Computed values

Crystal & Space group & Theory & Result \\
\hline
rhombohedral ordered Ga$_{0.5}$Al$_{0.5}$N & #166 & DFT (r2SCAN) & unit-cell parameter a 2.922 Å; unit-cell parameter c 14.32 Å; density 5.868 g cm⁻³; mean distance to the closest neighbouring atom 2.052 Å; minimum first-shell coordination distance d$_{min}$ of Ga 2.097 Å; d$_{max}$ from Ga to its first coordination shell 2.097 Å \\
trigonal CdSnTe$_2$ & #156 & r²SCAN+rVV10 & unit-cell parameter a 4.485 Å; unit-cell parameter c 16.89 Å; density 5.489 g cm⁻³; mean distance to the closest neighbouring atom 2.837 Å; minimum first-shell coordination distance d$_{min}$ of Te 2.723 Å; d$_{max}$ from Te to its first coordination shell 2.983 Å \\